formula & space group & system & functional & remark & result \\
\hline
SiClI* -> SiI* + Cl* on δ-Ni2Si(100) with Ni termination, in the b < a < c setting & - & - & harmonic transition-state theory on rev-vdW-DF2 & this method missed its lab check on barriers; a bond is so stretched that an adsorbate may be little more than its pieces & log10 of the backward rate constant in s⁻¹ (300 °C, per site at unit coverages) 6.9 \\
gas-phase negative ion formation via e⁻ + InBr2 → InBr + Br⁻ & - & - & PBE0-D3(BJ)//ωB97X-D3(BJ) & not checked against measurements & thermochemical threshold energy at 0 K -1.72 eV \\
shorted metal-ferroelectric-metal structure of Pca2_1 Hf0.5Zr0.5O2(001) with Mo(110) as top and bottom electrodes & - & 8 cation layers thick, ordered alloy under +1% biaxial strain, bcc Mo strained to match the film, abrupt interfaces, single domain, polarization relative to cubic fluorite & LDA on r2SCAN+rVV10 geometries & the same calculation in r2SCAN+rVV10 missed its lab check; includes any change in the interface's bonding & change in the electron barrier on polarization switching (pointing away from the electrode minus toward it) 0.34 eV \\
amorphous In-Ga-Zn oxide (In:Ga:Zn = 2:1:1) & - & O atom (bonded to 2 In, 1 Ga and 1 Zn; 3.43 Å from the defect) at an O vacancy holding one H (charge +1; as H on metal; the missing O was bonded to 1 In, 1 Ga and 1 Zn; nearest metals Ga at 1.7 Å, Zn at 2.1 Å, In at 2.1 Å, In at 3.6 Å and In at 3.8 Å) & r²SCAN & not checked against measurements; a learned potential made the glass; without the cell's charged background, about 0.2 eV higher per unit of positive charge; with the core hole its sign may differ & initial-state O 1s binding-energy shift (relative to its element's mean in the defect-free film) 0.02 eV; initial-state O 1s binding-energy shift (relative to the same atom without the defect) 0.24 eV \\
amorphous In2O3 & - & O atom (bonded to 4 In at 2.11 to 2.30 Å) (the lower in coupling of 2 such), defect-free, quenched sample 3 & LAK on r2SCAN geometries & such values missed their lab check; a learned potential made the glass & quadrupole coupling C_Q of ¹⁷O 1.99 MHz \\
brookite TiO2 with 1 Al for Ti and 1 Ta for Ti in 8 formula units & - & most stable configuration found, fully relaxed cell, P1 symmetry & r2SCAN+rVV10 & not checked against measurements; the brookite cell's phonons weren't tested & mean bond length of Al 1.905 Å; effective coordination number of Al 6; mean bond length of Ta 1.970 Å; effective coordination number of Ta 5.8; mean bond length of Ti 1.941 Å; effective coordination number of Ti 5.7 \\
the reaction AlH2I* → AlHI* + H* on Al/Ni-terminated NiAl(110) & - & - & rev-vdW-DF2 & this method missed its lab check & activation barrier from the adsorbed reactant 0.03 eV; energy of the transition state relative to the gas-phase reactant -2.06 eV \\
CCCCC* fragmentation step giving CCC* + C2* on an Ru(10-15) slab & - & - & optB88-vdW//rev-vdW-DF2 & not checked against measurements & reaction energy (each species adsorbed separately) -0.87 eV \\
missing O atom near the interface of amorphous HfO2 with amorphous InGaZn4O7 & - & 2.7 Å into the amorphous InGaZn4O7 from interface 1, total charge 0, reaction: the O vacancy + H2 → 2 H on its cations & r²SCAN & one path at one site in one model; may include a change elsewhere in the stack; not checked against measurements & energy of the final state relative to the neutral site alone and H2 in the gas 0.66 eV \\
non-crystalline sp² BN & - & one Kr atom, in a ring of 8 B and 8 N atoms at the bottleneck of a single cell, with a closest contact of 2.48 Å (Kr–B), centered 2.02 Å from the nearest atom in the unperturbed amorphous structure & r2SCAN on r2SCAN+rVV10 geometries & not checked against measurements; the glass is a bond-switching model & barrier to permeation (highest point of the easiest path through the glass, relative to the free gas) 3.05 eV; barrier to diffusion (highest point of the easiest path through the glass, relative to the lowest site) 2.40 eV \\
aqueous conversion of [Hf(C2H3O2)(OH)3(H2O)2] (distorted octahedral, singlet, ligand bound by 1 carboxyl O) to [Hf(C2H3O2)(OH)3(H2O)2] (pentagonal bipyramidal, singlet, ligand bound by 2 carboxyl O) & - & ligand, in any protonation state: acetate & PBE0-D3(BJ)/SMD//B3LYP-D4 with no outer waters & not checked against measurements & standard Gibbs energy change at 25 °C 15.3 kJ/mol \\
bare (0001) surface of α-Al2O3 & - & C atom (in C5HF6O2; bonded to O and 2 C; one of 2 alike) of reacted hexafluoroacetylacetone (enol) (split into C5HF6O2 (on Al) and H (on O)), θ = 0.73 nm⁻² & r2SCAN+rVV10 & other products may be lower & bond length C-O 1.26 Å; shortest bond length C-C 1.40 Å; longest bond length C-C 1.55 Å; height above the adsorbate-free surface's top heavy atom 2.7 Å \\
one Sn atom on suspended single-layer 1H-NbS2 with two vertically aligned S vacancies, one per face & - & - & RPBE on rev-vdW-DF2 geometries & not checked against measurements & barrier to pass through the sheet from where it lands 2.11 eV \\
SiO2 (amorphous, surface OH: 4.1 nm⁻²) & - & band of the skeletal bend at CH bonded to two C and Hf (mixed with the skeletal bend at Hf bonded to five C, two N and O; bend of CH bonded to two C and Hf; the higher in wavenumber of 2 such; 2 modes per cell) at the reacting site before the step O-H* + O-Hf(C5H5)(NMe2)2* → (O)2Hf(C5H5)(NMe2)* + HNMe2 (earlier: HfCp(NMe2)3 binds at O-H and loses NMe2 as HNMe2), 1.5 nm² per periodic cell & GGA-PBEsol & not checked against measurements; one small patch, and a learned potential made the glass & infrared intensity (per cell, field normal to the surface) 0.0 km/mol \\
gas-phase dissociation Ir(Me-amd)(CO)2⁺ → Ir(Me-amd)(CO)⁺ + CO & - & Me-amd: N,N'-dimethylacetamidinato & ωB97M-V//ωB97X-D3(BJ) & not checked against measurements & dissociation energy at 0 K 2.15 eV \\
CF4/β-Si3N4(0001) adsorption system with site densities of 6.0 per nm² for NH2 and 6.0 per nm² for NH & - & non-dissociative adsorption, θ = 0.67 nm⁻² & RPBE-D3//r2SCAN+rVV10 & not checked against measurements & adsorption energy (negative if bound) -0.12 eV \\
amorphous InGaZnO4 & - & O atom (bonded to 2 In, 1 Ga and 1 Zn; 3.01 Å from the defect) at interstitial H (charge -1; as H on metal; nearest metals In at 1.7 Å, Ga at 2.4 Å, In at 2.6 Å, In at 3.1 Å and In at 3.2 Å) & r²SCAN & not checked against measurements; a learned potential made the glass; usually not the lowest form at this charge; without the cell's charged background, about 0.2 eV higher per unit of positive charge; with the core hole its sign may differ & initial-state O 1s binding-energy shift (relative to its element's mean in the defect-free film) 0.56 eV; initial-state O 1s binding-energy shift (relative to the same atom without the defect) -0.03 eV \\
oxygen vacancy near the Al2O3/Al0.25Ga0.75N(0001) interface & - & interface 1, Al0.25Ga0.75N (0001) (Ga face)/amorphous Al2O3, d = 3.6 Å into the Al2O3, site bonded to 3 Al atoms & HISS & one site in one model; includes a wider rearrangement of the stack; not converged with the cell's size; a lower structure may be missing; the same calculation in HSE06 missed its lab check & transition level above valence band of Al0.25Ga0.75N (+2/0) 3.69 eV \\
antipolar orthorhombic (Pbca) HfO2 & - & clamped to the polar phase's (101) plane at 0% biaxial strain, in its own lowest orientation & GGA-PBEsol & not checked against measurements & energy relative to the polar Pca21 film -15.7 meV per formula unit \\
the reaction NbH3Cp2(g) + 2 SiCl4(g) + 23/6 H2(g) → NbSi2(s) + CpH(g) + 5/3 CH3CCH(g) + 8 HCl(g) & - & - & CCSD(T) with measured sublimation enthalpies and rev-vdW-DF2's formation energy of the solid & - & reaction enthalpy at 298 K 7.07 eV \\
hydroxylated ZrO2(-111) in the monoclinic phase, with 4.5 bridging OH/nm² & - & reaction aniline → NHPh* + H* (by N-H scission), in-plane cell area 1.33 nm² & HSE06-D3(BJ)//r2SCAN+rVV10 & not checked against measurements & reaction energy (from the separated reactants to the adsorbed products) -0.98 eV \\
isolated neutral Ne–Al atom pair & - & collision treated classically, repulsive wall only, lowest state found, as a function of relative translational energy & scalar-relativistic MP2 & not checked against measurements & momentum-transfer cross section (at 100 eV) 2.22 Å²; momentum-transfer cross section (at 300 eV) 1.23 Å²; momentum-transfer cross section (at 1000 eV) 0.492 Å²; momentum-transfer cross section (at 3000 eV) 0.196 Å² \\
clean CoSi2(111) surface with Si–Co–Si trilayer termination & - & C atom (bonded to 2 H, N and C; one of 2 alike) of intact adsorbed SiH3(NEt2), θ = 0.91 nm⁻² & r2SCAN+rVV10 & at best metastable, as a reacted form is lower & bond length C-H 1.09 Å; bond length C-N 1.51 Å; bond length C-C 1.52 Å; height above the adsorbate-free surface's top heavy atom 2.5 Å \\
oxygen vacancy (V_O) close to the interface between amorphous SiO2 and amorphous InGaZnO4 (model 2) & - & 1.2 Å into the amorphous InGaZnO4 from interface 1, total charge +2, reaction: H in the O vacancy + H on a nearby anion → the vacancy + H2 & HSE & one path at one site in one model; the reactants have a lower arrangement; not checked against measurements & forward barrier 1.01 eV; reaction energy (final less initial state) 0.85 eV \\
BH2Cl adsorbed on the W(110) surface & - & - & detailed balance with unit sticking on rev-vdW-DF2 & this method missed its lab check on binding energies & log10 of the desorption rate constant in s⁻¹ (200 °C) -12.7; log10 of the desorption rate constant in s⁻¹ (300 °C) -7.5; log10 of the desorption rate constant in s⁻¹ (400 °C) -3.9 \\
the reaction Rh(C2H4)2(Cp)* → Rh(C2H4)(Cp)* + C2H4* on Rh(111) precovered with 1.9 (Cp) per nm² & - & 1.57 nm² cell & rev-vdW-DF2 & this method missed its lab check on clean surfaces' barriers; only an estimate, as no saddle converged & activation barrier from the adsorbed reactant 1.08 eV; energy of the transition state less that on the clean surface, both relative to the gas -0.05 eV \\
gaseous Ir(hfac)(C2H4)⁺ & - & cation of: (ethylene)(hexafluoroacetylacetonato)iridium & ωB97M-V//ωB97X-D3(BJ) & - & ground-state spin multiplicity 2 \\
RuB2-type OsB2 & - & relaxed using the r2SCAN functional, a the shortest axis and b the longest & HSE06 + Boltzmann transport with a constant mean free path & the same calculation in r2SCAN missed its lab check; the mean Hall coefficient's sign depends on the scattering that is assumed & apparent carrier density from the size of the mean Hall coefficient at 295 K 17.9 ×10²² cm⁻³; Hall mobility at 295 K per nm of mean free path 0.197 cm²/(V s) \\
elementary step AlH(CH3)Cl* + * → AlH(CH3)* + Cl* on RuAl(100) with Al termination & - & - & RPBE//rev-vdW-DF2 & this method puts whole depositions too far uphill & reaction energy (each species adsorbed separately) 0.43 eV \\
calcium copper phosphide (CaCu4P2) & P42/mnm & structure optimized with r2SCAN & r²SCAN & - & ballistic conductance per area (across the (001) plane) 0.314 ×10¹⁵ S/m²; ballistic conductance per area (across the (100) plane) 0.177 ×10¹⁵ S/m²; ballistic conductance per area (across the (110) plane) 0.181 ×10¹⁵ S/m²; ballistic conductance per area (across the (101) plane) 0.308 ×10¹⁵ S/m²; ballistic conductance per area (across the (111) plane) 0.297 ×10¹⁵ S/m² \\
isolated neutral Cu–Nb atom pair & - & ΔE = E_pair − ΣE_atom, lowest electronic state identified & scalar-relativistic CCSD(T) & not checked against measurements; less sure, as one determinant describes the pair poorly & interaction energy (1 Å apart) 115.6 eV; interaction energy (1.1 Å apart) 71.92 eV; interaction energy (1.2 Å apart) 44.78 eV; interaction energy (1.3 Å apart) 27.78 eV; interaction energy (1.4 Å apart) 17.12 eV \\
Mo/Si-terminated A15 Mo3Si(100) with one adsorbed Cl atom per cell & - & 95 Å² surface cell & r²SCAN & - & mean Mo-Cl bond length between added atoms and the substrate 2.49 Å \\